Simulation summary

- InHTe (C2/m): r2SCAN+rVV10 energy above hull 21 meV/atom, cohesive energy 2.77 eV/atom, density 4.66 g/cm³, formation energy with spin-orbit coupling -0.270 eV/atom
- SrCaMn2O6 (I-42m): r2SCAN+U shifted to the HSE06 gap refractive index at 589 nm (across c) 3.02, refractive index at 589 nm (along c) 2.96
- Sc4Pd2AuIn (R-3m): DFT-r2SCAN absorption of a small sphere in water (400 to 700 nm) 23 μm²/μm³, absorption of a small sphere in water (700 to 1350 nm) 10 μm²/μm³
- Ti4Ta2Ge5 (Ibam): DFT-r2SCAN plasma frequency 1.57 eV, rms Fermi velocity 1.85 ×10⁵ m/s, resistivity times mean free path 41.3 ×10⁻¹⁶ Ω m², lowest plasma frequency 1.25 eV, highest plasma frequency 1.72 eV, resistivity times mean free path along best axis 35.6 ×10⁻¹⁶ Ω m²
- V4ZnC2Sb (P-6m2): DFT-r2SCAN (remark: metallic, and in good metals electrons carry most of the heat) electronic thermal conductivity by Wiedemann Franz at 300 K (PBEsol) 8.2 W/(m K), bulk over shear modulus 1.90, longitudinal sound speed 6.23 km/s, transverse sound speed 3.46 km/s, mean sound speed 3.85 km/s, Debye temperature 491 K, minimum lattice thermal conductivity 1.3 W/(m K)
- PuOTe (P4/nmm): DFT-r2SCAN magnetic moment 0.00 μB per atom
- Ca2PtSi3 (Fmmm): DFT-r2SCAN mean Bader basin volume (Ca) 13.7 Å³, mean Bader basin volume (Pt) 30.7 Å³, mean Bader basin volume (Si) 22.1 Å³
- CoNi4Ga5 (P4/mmm): DFT-r2SCAN nearest neighbours (Co–Ga) 2.47 Å, nearest neighbours (Ni–Ga) 2.48 Å
- C16H11N5S2 (P-1): r2SCAN+rVV10 hole mass (along b) 5.5 m_e
- Zr2Se3 (Cc): DFT-r2SCAN states at the Fermi level per eV per atom of its element (Zr 4d) 1.03, states at the Fermi level per eV per atom of its element (Se 4p) 0.11
- Sc3GaO (Pm-3m): DFT-r2SCAN (remark: metallic, and in good metals electrons carry most of the heat) electronic thermal conductivity by Wiedemann Franz at 300 K 23 W/(m K), bulk over shear modulus 1.52, longitudinal sound speed 6.86 km/s, transverse sound speed 4.06 km/s, mean sound speed 4.50 km/s, Debye temperature 528 K, minimum lattice thermal conductivity 1.3 W/(m K)
- SrGaPO (P63mc): DFT-r2SCAN electron density of states mass 1.3 m_e, effective density of conduction states at 300 K 3.6e+19 per cm³, distance to the next conduction band 0.00 eV, hole mass 0.61 m_e, hole density of states mass 1.3 m_e, effective density of valence states at 300 K 3.6e+19 per cm³
- MnFe2AuN (P4/mmm): DFT-r2SCAN states at the Fermi level per eV per atom of its element (Mn 3d) 0.22, states at the Fermi level per eV per atom of its element (Fe 3d) 0.60, states at the Fermi level per eV per atom of its element (Au 5d) 0.075, states at the Fermi level per eV per atom of its element (N 2p) 0.094
- CsGeIBr2 (P4/mmm): r2SCAN+rVV10 field gradient Vzz (Br) 31.1 ×10²¹ V/m², field gradient's asymmetry (Br) 0.02, quadrupole coupling size (Br) 232 MHz, highest NQR line (Br) 116 MHz
- C16H12Cu2HgI4N2S (C2/c): r2SCAN+rVV10 volume 14.5 Å³ per atom
- C6H8N2O (P21/c): r2SCAN + SOC valence spin splitting 0.00 meV, valence spin splitting coefficient α 0.00 eV Å, conduction spin splitting 0.00 meV, conduction spin splitting coefficient α 0.00 eV Å
- Tl2AgCeCl6 (P21/c): r2SCAN+U magnetisation 0.039 T
- C11H11AgN2O3S (P-1): r2SCAN + SOC r2SCAN gap with the coupling 1.47 eV
- NbMoSi (Pnma): DFT-r2SCAN mean Bader charge (Nb) 0.97 e, mean Bader charge (Mo) 0.01 e, mean Bader charge (Si) -0.98 e
- Fr2KPuBr6 (Fm-3m): r2SCAN+U volume 42.8 Å³ per atom
- Sc6Ir2In (Immm): DFT-r2SCAN volume 21.5 Å³ per atom
- InAsTe3 (P21/m): GW (G₀W₀@HSE06) calculated band gap 0.12 eV
- ScNi9Zn2 (P4/mmm): DFT-r2SCAN absorption of a small sphere in water (400 to 700 nm) 17 μm²/μm³, absorption of a small sphere in water (700 to 1350 nm) 3.6 μm²/μm³
- Sr2Cr2OSe2F2 (I4/mmm): DFT-r2SCAN quadrupole coupling size (Cr) 17.5 MHz, highest NQR line (Cr) 8.89 MHz, field gradient Vzz (O) -6.33 ×10²¹ V/m², field gradient's asymmetry (O) 0.00, quadrupole coupling size (O) 3.92 MHz, highest NQR line (O) 1.17 MHz
- FrTaTeO6 (P312): DFT-r2SCAN electron mass (in the ab plane) 0.49 m_e, electron mass (along c) 4.7 m_e
- CuOsCl6 (C2/m): r2SCAN+rVV10 distance to the next valence band of its spin 0.38 eV
- BiSbF8 (P21/m): r2SCAN+rVV10 shifted to the HSE06 gap refractive index at 589 nm (at 9° from c) 1.60, refractive index at 589 nm (nearly perpendicular to the bc plane) 1.61, refractive index at 589 nm (along b) 1.64
- V4Si2CN (P-3m1): DFT-r2SCAN electrons per atom (filled shells, V 3d) 3.9, band centre from the Fermi level (filled shells, V 3d) -2.91 eV, electrons per atom (filled shells, Si 3p) 2.8, band centre from the Fermi level (filled shells, Si 3p) -4.20 eV, electrons per atom (filled shells, C 2p) 3.2, band centre from the Fermi level (filled shells, C 2p) -4.75 eV
- Ni6GaTe2 (I4mm): DFT-r2SCAN resistivity times mean free path along worst axis 50.8 ×10⁻¹⁶ Ω m²
- C18H28N4O2S2Si (P-1): r2SCAN+rVV10 distance to the next valence band 0.12 eV
- CH3O3PPb (R-3): r2SCAN+rVV10 shear modulus 11.0 GPa, Young's modulus 26.5 GPa, Poisson ratio 0.21, density 3.97 g/cm³, hydrostatic bulk modulus 12.0 GPa, universal anisotropy index 2.7
- Ni14PtSn (Amm2): DFT-r2SCAN mean Bader charge (Ni) 0.01 e, mean Bader charge (Pt) -0.85 e, mean Bader charge (Sn) 0.73 e